| Formula | System | Method | Remark | Isotropic HFCC (33S) of the atom with the largest spin population, charge state +1 [MHz] |
|---|---|---|---|---|
| oxygen vacancy with incorporated sulfur near the interface between amorphous HfO$_{2}$ and the amorphous SiO$_{2}$ beneath it | 0.3 Å from interface 1 on the amorphous HfO$_{2}$ side | HSE06 | one site in one model; this method missed its lab check | 22.1 |